In3TbPm2Se6 (space group C2/m) was studied in r2SCAN+rVV10, where its electron effective mass along a equals 0.45 mₑ, its electron mass parallel to the b-axis equals 0.48 mₑ and its electron effective mass perpendicular to the ab plane equals 5.1 mₑ.
Mn2GeCl6 (space group C2/m) was studied in r2SCAN+U+rVV10, where its electron effective mass along a direction 7° from [101] equals 1.5 mₑ, its electron mass parallel to the b-axis equals 2.4 mₑ and its electron effective mass along a direction 9° from [10−1] equals 9.8 mₑ.
Within HSE06, KCo(HCO2)3 (space group C2/c) is found to have a calculated minimum direct band gap of 4.68 eV.
In8CoSc2 (space group P4/mmm) was studied in r2SCAN, where its average volume per atom equals 22 Å^3/atom.
Sn2PO4 (space group C2) was studied in r2SCAN+rVV10, where its average Bader charge of Sn equals 1.12 e, its average Bader charge of P equals 3.86 e and its average Bader charge of O equals -1.52 e.
Bi6O5F8 (space group P1) was studied in r2SCAN, where its 6s orbital population per Bi atom (occupied states) equals 1.8, its VBM-referenced center of mass of the occupied Bi 6s partial DOS equals -7.82 eV, its 6p orbital population per Bi atom (occupied states) equals 1.2, its VBM-referenced center of mass of the occupied Bi 6p partial DOS equals -3.70 eV, its 2p orbital population per O atom (occupied states) equals 5.0 and its VBM-referenced center of mass of the occupied O 2p partial DOS equals -2.08 eV.
Co4TeO8 (space group P-1) was studied in r2SCAN+U, where its CBM effective mass equals 3.20 mₑ.
Within r2SCAN shifted to the HSE06 gap, Li3CePu2Se6 (space group C2/m) is found to have a long-wavelength refractive index of 2.33, an ion-clamped dielectric constant of 5.41, a n at 589 nm of 2.44, a birefringence Δn at long wavelengths of 0.159, a Δn at 589 nm of 0.203 and a direct absorption onset at α = 1 μm⁻¹ of 2.49 eV.